Simulation summary

Crystal; Space group; Case; Method; Remark; Result
ordered Ta0.5Nb0.5Sb; P1, triclinic; atomic ordering with Cm symmetry; PET-OMAD-S (machine-learned potential); -; energy relative to the Imm2 ordering 0.628 meV/atom
LiHgSi12; P6/mmm; -; DFT-PBE; doubtful; unit cell dimension c 10.67 Å